DD-PBE0 on r²SCAN geometries gives one excess Mo atom in hydrogenated a-SiCN at 21 at.% H (total charge +2, E$_{F}$ halfway between the band edges, sample mean over cells with the metal at each cell's lowest-energy site) (remark: not checked against measurements; the glass is a bond-switching model; the guest binds to a flaw of the glass in some cells; the glass settled further in some cells) a solution energy relative to a free Mo atom of -2.26 eV. DFT-r2SCAN gives the 14 non-hydroxyl O atoms (those within 4 Å of the defect) at interstitial H (charge -1; as a hydroxyl; nearest metals Ga at 2.4 Å, Ga at 2.5 Å, Ga at 2.5 Å, Ga at 2.7 Å and Ga at 2.8 Å) in amorphous In-Ga oxide (In:Ga = 1:5) (remark: not checked against measurements; a learned potential made the glass; metals trap two of the electrons, and in HSE06 such forms are almost never as stable as charge +1; without the cell's charged background, about 0.2 eV higher per unit of positive charge) an average defect-induced change in the initial-state O 1s binding energy of the same atoms of -0.03 eV. DFT (LDA) predicts that Li/Hf co-substituted wurtzite AlN with cation-site fractions of 12.5% Li and 25% Hf (zero stress, single Al$_{30}$Hf$_{12}$Li$_{6}$N$_{48}$ SQS, homogeneous polarization switching via the nonpolar h-BN-like phase) (remark: not checked against measurements) has a polarization switching barrier of 19.3 meV per formula unit, an E$_{reversed}$ − E$_{initial}$ (dopants fixed in place) of 4.3 meV per formula unit and a half the switched polarization along c of 95.3 μC/cm2. harmonic transition-state theory on rev-vdW-DF2 predicts that the reaction Ta((CH3)3CN)(N(CH3)2)3* → Ta(CH3C(CH2)(CH3)N)(N(CH3)2)3* + H* on N-terminated ε-TaN(10-11) (remark: this method missed its lab check on barriers) has a log10 of the forward rate coefficient in s⁻¹ at 200 °C of 9.9, a log10 of the forward rate coefficient in s⁻¹ at 300 °C of 10.4, a log10 of the forward rate coefficient in s⁻¹ at 400 °C of 10.7, a log10(k$_{rev}$/s⁻¹) at 300 °C, per site at unit coverages of 3.0 and a log10 γ at 300 °C, γ = reaction probability per gas-surface collision of 0.0. transition-state theory on RPBE with r²SCAN+rVV10's prefactor gives an individual tungsten atom adsorbed on the (110) surface of copper under an equibiaxial compressive strain of 1.5% (remark: not checked against measurements; the adatom is metastable, as it's lower once it enters or rearranges the surface; the adatom is partly embedded, or the surface buckles under it) a rate constant k$_{hop}$(25 °C) per path, second easiest direction of 1.9e-19 s⁻¹, a rate constant k$_{hop}$(100 °C) per path, second easiest direction of 4.1e-13 s⁻¹, a rate constant k$_{hop}$(250 °C) per path, second easiest direction of 6.7e-06 s⁻¹ and a rate constant k$_{hop}$(400 °C) per path, second easiest direction of 0.067 s⁻¹. DFT-HSE06 predicts that Ag on Si's site in beta-Si3N4 in P63/m (charge -2, spin 1/2, about Cs symmetry, nucleus: N with 2 Si at 1.65 Å and 1 Ag at 2.05 Å, 2.05 Å from the atom with the most spin) has a ¹⁴N Fermi contact hyperfine constant of 19.9 MHz, a dipolar hyperfine coupling T of ¹⁴N (A∥ = A$_{iso}$ + 2T) of 4.83 MHz, a ¹⁴N quadrupole coupling constant e²qQ/h of -1.93 MHz, an asymmetry of the EFG tensor of 0.00, a ∫(ρ↑ − ρ↓) dV over the atom's Voronoi cell of 0.096 electrons and a net s-electron spin within the atom's projector augmented-wave sphere of 0.008 electrons. DFT-HSE06 predicts that Ag interstitial migration in rhombohedral perovskite AlLaO$_{3}$ (path: the lowest for long-range travel, charge +1) (remark: rough, as the host's stress is far from linear; a rival form or path lies close; not checked against measurements) has a lowest principal component of the activation elastic dipole tensor, transition state minus the orientation average of the ground state (positive if the crystal expands) of -4.4 eV, an intermediate principal component of the activation elastic dipole, saddle point minus orientation-averaged ground state (positive if it expands the crystal) of 9.3 eV and a largest eigenvalue of ΔP$_{ij}$ = P$_{ij}$(saddle) − ⟨P$_{ij}$(ground state)⟩ averaged over orientations (positive for lattice expansion) of 15.1 eV. r²SCAN ΔSCF on r²SCAN+rVV10 geometries predicts that a Mg atom (in C5H5Mg; bonded to 5 C, and to 3 O of the surface) of the adsorbed product of the step O-H* + MgCp2 → O-Mg(C5H5)* + CpH on hydroxylated β-Ga2O3(010), with 5.8 terminal OH and 5.8 bridging OH per nm² (coverage 0.73 per nm²) (remark: its lab check passed, but had no case like this; its calibration, in a metal, may not carry over; the product may have lower forms) has a Mg 2p3/2 binding energy (referenced to the vacuum level of the adsorbate-free surface, calibrated to one measured line) of 55.28 eV.